Computed values

## Cr4LaSe8 in R-3m, rhombohedral, temp. 600 K
r2SCAN results
remark: metallic, and in good metals electrons carry most of the heat; the lattice part leaves out scattering by electrons, so may be too high
lattice thermal conductivity κL of an individual 100 nm crystallite along the a axis: 1.4 W/(m K)
intragrain lattice thermal conductivity along b for a grain size of 100 nm: 1.4 W/(m K)
lattice thermal conductivity along the c axis within a single 100 nm grain: 0.55 W/(m K)

## F6PdRb2 in P63mc, hexagonal, temp. 300 K
r2SCAN results
lattice thermal conductivity κL of an individual 100 nm crystallite along the a axis: 0.72 W/(m K)
intragrain lattice thermal conductivity along b for a grain size of 100 nm: 0.72 W/(m K)
lattice thermal conductivity along the c axis within a single 100 nm grain: 0.58 W/(m K)

## Ca2PtO4 in Cmmm, at 300 K
r2SCAN results
lattice thermal conductivity κL of an individual 100 nm crystallite along the a axis: 8.0 W/(m K)
intragrain lattice thermal conductivity along b for a grain size of 100 nm: 7.0 W/(m K)
lattice thermal conductivity along the c axis within a single 100 nm grain: 26 W/(m K)

## Fe2GeS4 in Pnma, at 300 K
r2SCAN results
lattice thermal conductivity κL of an individual 100 nm crystallite along the a axis: 1.3 W/(m K)
intragrain lattice thermal conductivity along b for a grain size of 100 nm: 1.8 W/(m K)
lattice thermal conductivity along the c axis within a single 100 nm grain: 2.2 W/(m K)